DFT results

With r²SCAN, we obtain for RbCu3S2 (space group P-3m1) a mean atomic volume of 25.0 Å3/atom.
With r²SCAN, we obtain for KSbO3-type Bi<sub>3</sub>Ir<sub>3</sub>O<sub>11</sub> a mean atomic volume of 12.2 Å3/atom.
With r2SCAN+rVV10, we obtain for Pt<sub>7</sub>AuSb<sub>16</sub> (platinum gold antimonide) (space group R-3, rhombohedral) a mean atomic volume of 22.9 Å3/atom.
With r2SCANh, we obtain for Li<sub>2</sub>HfSe<sub>3</sub> (lithium hafnium selenide) (space group C2/m, monoclinic) a mean atomic volume of 20.5 Å3/atom.